{"compound": "Cu2MgSiSeS3", "space_group": "Pmn21", "system": "(010) surface", "method": "r2SCAN", "ionization energy [eV]": 5.12}
{"compound": "GaNbO4", "space_group": "C2/m", "system": "(001) surface", "method": "r2SCAN", "ionization energy [eV]": 7.22}
{"compound": "(010) orthorhombic BaOSeZn surface", "space_group": "Cmcm, orthorhombic", "method": "r2SCAN", "ionization energy [eV]": 5.68}
{"compound": "(011) orthorhombic BaO5Y2Zn surface", "space_group": "Pnma, orthorhombic", "method": "r2SCAN", "ionization energy [eV]": 4.58}
{"compound": "Ca4ZrN4", "space_group": "P-1", "system": "(01-1) surface", "method": "r2SCAN", "ionization energy [eV]": 2.47}
{"compound": "(010) orthorhombic O7Sr2Ta2 surface", "space_group": "Cmcm, orthorhombic", "method": "r2SCAN", "ionization energy [eV]": 6.75}
{"compound": "Sr4GeN4", "space_group": "C2/c", "system": "(021) surface", "method": "r2SCAN", "ionization energy [eV]": 1.87}
{"compound": "(100) orthorhombic AsMg2N3 surface", "space_group": "Cmc21, orthorhombic", "method": "r²SCAN+rVV10", "ionization energy [eV]": 4.51}